Calculations on the (11-20) surface of BaTlAs (space group P3m1) (6.9 Å film) with LDA yield an ionization potential (IP) of 3.62 eV.
Calculations on Sc<sub>3</sub>Al<sub>3</sub>SiN<sub>5</sub> (space group Cm, monoclinic) (middle dopant–dopant configuration) with optB88-vdW (remark: doubtful: it includes the strain energy of another functional's geometry) yield a pair association energy (negative favors association) of -3.425 eV.
Calculations on the (110) face of Li<sub>2</sub>CdGe (space group Fm-3m, cubic) (film thickness 4.5 Å) with LDA (remark: doubtful: it includes the strain energy of another functional's geometry) yield a surface energy σ of 0.63 J m⁻².
With HSE12s, we obtain for the (100) face of ordered Cs<sub>0.2</sub>Rb<sub>0.8</sub>Br (space group Immm, orthorhombic) (film thickness 9.8 Å) an ionization potential (IP) of 6.31 eV.
With r²SCAN, we obtain for Ni<sub>Zn</sub> in chalcopyrite zinc tin arsenide (substituted fraction x = 1/8) a substitution energy of 1.02 eV.
Calculations on Ti<sub>Hf</sub> in Hf<sub>2</sub>Zr<sub>7</sub> (space group P-62m, hexagonal) (substituted fraction x = 1/6) with r²SCAN+SOC yield a DOS within ~0.4 eV of E<sub>F</sub> of 1.048 states/eV per atom.
With GGA-PBEsol, we obtain for Sc<sub>4</sub>Au<sub>3</sub>Sn (space group R-3m, rhombohedral) a bulk modulus K of 103 GPa.
Calculations on Pb<sub>Na</sub> in NaLiS (space group P4/nmm, tetragonal) (x_Pb = 25%) with r²SCAN+SOC (remark: doubtful: the moment doesn't fit the electron count, so bands are partly filled on this k-mesh) yield a total spin magnetic moment of the cell of 0.662 μB, a largest on-site spin moment of 0.192 μB and a magnitude of the largest atomic orbital magnetic moment of 0.001 μB.